Calculations on Sr2Te2S5 (P-1) with r2SCAN+rVV10 yield a calculated least direct gap with spin-orbit coupling of 1.01 eV.
With DFT-r2SCAN, we obtain for SrCaSn(PO4)2 (P2_1/m) a calculated least direct gap with spin-orbit coupling of 4.85 eV.
Calculations on Ca2HfSnO6 (P2_1/c) with DFT-r2SCAN yield a calculated least direct gap with spin-orbit coupling of 5.17 eV.
Calculations on Cs2Ta3Cl9 (C2/m) with r2SCAN+rVV10 yield a calculated least direct gap with spin-orbit coupling of 1.46 eV.
With DFT-r2SCAN, we obtain for Ra2BiNbO6 (R-3) a calculated least direct gap with spin-orbit coupling of 2.18 eV.
Calculations on C30H44P2PtS2 (P-1) with r2SCAN+rVV10 yield a calculated least direct gap with spin-orbit coupling of 2.90 eV.
Calculations on BaHgCdBr6 (P312) with r2SCAN+rVV10 yield a calculated least direct gap with spin-orbit coupling of 2.71 eV.
Calculations on NaTlHg2Cl8 (P-1) with r2SCAN+rVV10 yield a calculated least direct gap with spin-orbit coupling of 2.32 eV.
With r2SCAN+rVV10, we obtain for TlHg3Cl7 (C2/m) a calculated least direct gap with spin-orbit coupling of 2.96 eV.
With r2SCAN+rVV10, we obtain for TlH2SCl (Pmma) a calculated least direct gap with spin-orbit coupling of 2.75 eV.
With r2SCAN+rVV10, we obtain for CsHfCl5 (Immm) a calculated least direct gap with spin-orbit coupling of 3.76 eV.
Calculations on AgMgI3 (P-31m) with r2SCAN+rVV10 yield a calculated least direct gap with spin-orbit coupling of 3.00 eV.
With r2SCAN+rVV10, we obtain for Ba2Bi2O2S3 (C2/m) a calculated least direct gap with spin-orbit coupling of 1.54 eV.
With r2SCAN+rVV10, we obtain for RbTlGeS3 (C2/m) a calculated least direct gap with spin-orbit coupling of 2.39 eV.
Calculations on BiTa3(PO4)6 (R3) with DFT-r2SCAN yield a calculated least direct gap with spin-orbit coupling of 3.52 eV.
With DFT-r2SCAN, we obtain for AuSbOS (P2_1) a calculated least direct gap with spin-orbit coupling of 2.10 eV.